First-principles data

Q: What does LAK give for ordered InAs₀.₂Sb₀.₈ (P4/mmm) (remark: doubtful)?
A: The density of states within about 0.2 eV of the Fermi level is 0.444 states/eV per atom.

Task: estimate the RPBE result for L12 Pt₃Ag (Pm3̄m).
Answer: density of states within about 0.2 eV of the Fermi level 0.883 states/eV per atom

Task: estimate the GGA-PBE result for Co₄AlSi (P6̄m2).
Answer: density of states within about 0.2 eV of the Fermi level 1.546 states/eV per atom, spin polarisation near the Fermi level -47.03 % and largest spin moment on one atom 0.775 μB

Q: What does GGA-PBEsol give for ordered Sn₀.₅Si₁.₅GeC (Pm) (biaxially strained by -0.8% in the (010) plane)?
A: The density of states within about 0.2 eV of the Fermi level is 0.064 states/eV per atom, the energy relative to the unstrained cell is 1.790 meV/atom and the mean in-plane stress, positive in tension is -2.107 GPa.

Task: estimate the revPBE result for La₂CoCuSb₄ (P4̄m2).
Answer: density of states within about 0.2 eV of the Fermi level 0.701 states/eV per atom, spin polarisation near the Fermi level -41.14 % and largest spin moment on one atom 1.359 μB

Q: What does GGA-PBE give for GaAl₂ (I4/mmm) (at a pressure of 5 GPa)?
A: The density of states within about 0.2 eV of the Fermi level is 0.383 states/eV per atom.

Task: estimate the GGA-PBE result for AgAu₂Sn (F4̄3m).
Answer: density of states within about 0.2 eV of the Fermi level 0.276 states/eV per atom and mean Fermi velocity 9.365 10⁵ m/s

Q: What does PBE+D3(BJ) give for TiSnS2Se2 (C2/m) (+1% uniaxial strain along [010])?
A: The density of states within about 0.2 eV of the Fermi level is 0.279 states/eV per atom, the energy relative to the unstrained cell is 0.556 meV/atom and the uniaxial stress, positive in tension is 0.868 GPa.

Q: What does GGA-PBEsol give for ordered Ru₂Ge₀.₅Si₀.₅ (P6̄m2) (at a pressure of 6 GPa)?
A: The density of states within about 0.2 eV of the Fermi level is 1.397 states/eV per atom.

Q: What does PBE+D3(BJ) give for NbWSe₄ (P6̄m2) (biaxially strained by +3.6% in the (0001) plane)?
A: The density of states within about 0.2 eV of the Fermi level is 0.491 states/eV per atom, the energy relative to the unstrained cell is 32.27 meV/atom and the mean in-plane stress, positive in tension is 6.764 GPa.

Task: estimate the GGA-PBEsol result for Al2WMo (C2/m).
Answer: density of states within about 0.2 eV of the Fermi level 0.514 states/eV per atom and mean Fermi velocity 6.466 10⁵ m/s

Q: What does DFT-LDA give for SbFeO₃ (R3m) (uniaxial strain ∥ [11̄00]: +4.5%, transverse dimensions constant)?
A: The density of states within about 0.2 eV of the Fermi level is 0.699 states/eV per atom, the spin polarisation near the Fermi level is -67.13 %, the largest spin moment on one atom is 2.244 μB, the energy relative to the unstrained cell is 14.71 meV/atom and the uniaxial stress, positive in tension is 9.039 GPa.

Task: estimate the r2SCAN meta-GGA result for Sr2RuO2S2 (Imm2) (+1.5% uniaxial strain along [001]).
Answer: density of states within about 0.2 eV of the Fermi level 0.413 states/eV per atom

Task: estimate the r2SCAN meta-GGA result for SnReSe₂Te₂ (Pm) (at a pressure of 1.5 GPa).
Answer: density of states within about 0.2 eV of the Fermi level 0.426 states/eV per atom

Task: estimate the GGA-PBEsol result for TiVGe₂Si₂ (C2).
Answer: density of states within about 0.2 eV of the Fermi level 0.356 states/eV per atom

Q: What does GGA-PBE give for Ag₂CuAl (I4̄m2)?
A: The density of states within about 0.2 eV of the Fermi level is 0.318 states/eV per atom and the mean Fermi velocity is 10.08 10⁵ m/s.

Task: estimate the TPSS result for Sn2Cd2Se3Te (Pmmm) (+2.25% biaxial strain in the (001) plane).
Answer: density of states within about 0.2 eV of the Fermi level 0.183 states/eV per atom

Q: What does GGA-PBE give for FeAlNP (P3m1) (remark: not the ground state)?
A: The density of states within about 0.2 eV of the Fermi level is 0.711 states/eV per atom, the mean Fermi velocity is 2.738 10⁵ m/s, the spin polarisation near the Fermi level is -29.36 % and the largest spin moment on one atom is 3.206 μB.

Task: estimate the TPSS result for ZrVWC2 (R3m) (+2.4% biaxial strain in the (0001) plane, other dimensions held).
Answer: density of states within about 0.2 eV of the Fermi level 0.325 states/eV per atom

Q: What does DFT-LDA give for FeCo₂Ni (P4/mmm) (+2% [100] uniaxial strain) (remark: doubtful)?
A: The density of states within about 0.2 eV of the Fermi level is 1.078 states/eV per atom.

Q: What does optB88-vdW give for TaTe₂ (P6₃/mmc)?
A: The density of states within about 0.2 eV of the Fermi level is 0.940 states/eV per atom.

Task: estimate the SCAN result for CsCl-type TiCo (-2.25% [111] uniaxial strain) (remark: doubtful).
Answer: density of states within about 0.2 eV of the Fermi level 1.423 states/eV per atom and mean Fermi velocity 3.051 10⁵ m/s

Q: What does LAK give for IrAg₂CuAl₂ (P4̄m2) (at a pressure of 4 GPa)?
A: The density of states within about 0.2 eV of the Fermi level is 0.300 states/eV per atom.

Task: estimate the GGA-PBEsol result for Ba₂PtAuAs₂ (P6̄m2) (biaxially strained by +1.5% in the (112̄0) plane).
Answer: density of states within about 0.2 eV of the Fermi level 0.348 states/eV per atom